DFT results

Hg3ZnSe2Te2 (R3m, rhombohedral) was studied in DFT-PBEsol, where its formation energy equals -0.21 eV per atom.
Hg3Cd2Se5 (R-3m, rhombohedral) was studied in DFT-PBEsol, where its formation energy equals -0.23 eV per atom.
CsRb2Au3Sb2 (R-3m) was studied in WC, where its formation energy equals -0.45 eV per atom.
C6H8Br4Hg2N2 (P-1, triclinic) was studied in PET-MAD-S 1.6+D3(BJ) (machine-learned potential), where its formation energy equals -0.27 eV per atom.
Within DFT-HSE06, MgCa (Pm-3m, cubic) is found to have a formation energy of -0.08 eV per atom.
Mn5B3 (I4/mcm) was studied in MACE-MPA-0 (machine-learned potential), where its formation energy equals -0.47 eV per atom.
Cs2Cd2SbBi (P4mm, tetragonal) was studied in revTPSS, where its formation energy equals -0.36 eV per atom.
BaSrIr2O6 (P3m1, trigonal) was studied in DFT (LDA) (remark: doubtful: it includes the strain energy of another functional's geometry), where its formation energy equals -1.99 eV per atom.